Simulation summary

| crystal | space group | system | method | remark | surface energy γ [J m-2] |
|---|---|---|---|---|---|
| Pd7W (001) surface | I4/mmm | - | PBEsol | - | 1.76 |
| FeGe24Sc4V23 (001) surface | C2 | - | r2SCAN | - | 1.81 |
| Pd5Sr (20-21) surface | P6/mmm | - | r2SCAN | - | 1.37 |
| C2GeHfTa2 (20-23) surface | P63/mmc | - | r2SCAN | - | 2.18 |
| Zr2Se3 | C2/m | (131) surface | r2SCAN | - | 0.55 |
| Cu15CdGa4 | P4/mmm | (113) surface | PBEsol | - | 1.45 |
| O6Pb4Ti (100) surface | Cc | - | r2SCAN | perhaps lowered by a distortion | 0.25 |
| Tl2CdBr2Cl2 | I4/mmm | (001) surface | r2SCAN+rVV10 | - | 0.19 |